Q: What does r²SCAN give for rock-salt CaS (ε_biax = +0.75% in the (001) plane)?
A: The directional harmonic mean hole mass ⟨1/mh*⟩⁻¹ is 0.530 m₀.

Q: What does PBE+SOC give for NaAgCl2 [P3m1] (remark: doubtful)?
A: The directional harmonic mean hole mass ⟨1/mh*⟩⁻¹ is 1.217 m₀.

Task: estimate the WC result for Li2NbAsO6 [R-3].
Answer: directional harmonic mean hole mass ⟨1/mh*⟩⁻¹ 2.181 m₀

Task: estimate the rVV10 result for SnCdO2 [P4mm].
Answer: directional harmonic mean hole mass ⟨1/mh*⟩⁻¹ 0.913 m₀

Task: estimate the r²SCAN result for calcite-type NaNO3 (-0.5% uniaxial deformation along [11-20]) (remark: doubtful).
Answer: directional harmonic mean hole mass ⟨1/mh*⟩⁻¹ 6.727 m₀

Q: What does GGA-PBE give for PbMgSSe [P3m1]?
A: The directional harmonic mean hole mass ⟨1/mh*⟩⁻¹ is 0.307 m₀.

Task: estimate the GLLB-SC result for In2GaP3 [P3m1] (+1% biaxial strain in the (0001) plane).
Answer: directional harmonic mean hole mass ⟨1/mh*⟩⁻¹ 0.202 m₀

Task: estimate the GGA-PBEsol result for Cd3Be3S5Se [P3m1] (+1% uniaxial strain along [0001]).
Answer: directional harmonic mean hole mass ⟨1/mh*⟩⁻¹ 0.552 m₀, strain energy 0.729 meV/atom and stress along the uniaxial loading direction (positive for tension) 1.288 GPa

Q: What does GGA-PBE give for Cu2InAlO4 [P-3m1] (remark: doubtful)?
A: The directional harmonic mean hole mass ⟨1/mh*⟩⁻¹ is 3.382 m₀.

Task: estimate the PBE+U result for Pb2HfTiO6 [P4mm].
Answer: directional harmonic mean hole mass ⟨1/mh*⟩⁻¹ 0.553 m₀ and energy relative to the Amm2 phase -4.37 meV/atom

Q: What does GGA-PBE give for CsInSeTe [Fmmm]?
A: The directional harmonic mean hole mass ⟨1/mh*⟩⁻¹ is 0.574 m₀.

Q: What does DFT-LDA give for Cd2HgF6 [P-3m1] (ε_biax = -3% in the (0001) plane)?
A: The directional harmonic mean hole mass ⟨1/mh*⟩⁻¹ is 2.803 m₀.